Computed values

Compound & System & Functional & Remark & Quadrupole coupling eQVzz/h of ¹¹B [MHz] & Field-gradient asymmetry η & Net spin on the atom (in its Voronoi cell) [electrons] & Net s spin on the atom (in its PAW sphere) [electrons] & Net p spin on the atom (in its PAW sphere) [electrons] \\
\hline
zinc blende BN & S$_\text{N}$-O$_\text{N}$, charge +1, spin 1/2, about Cs symmetry, nucleus: B with 2 N at 1.47 Å and 1 S at 1.70 Å, with the most spin & hybrid DFT (HSE06) & this charge is never the stable one & -0.88 & 0.78 & 0.449 & 0.025 & 0.292 \\